First-principles data

α-cristobalite SiO2(101) with 4.9 single silanols per nm², reacted COF2 (turned into CHF2O2 (with OH from the slab, on Si)), coverage 0.61 per nm² by r2SCAN on r2SCAN+rVV10 geometries (remark: other products may be lower) → ΔE_vac relative to the adsorbate-free surface 0.22 eV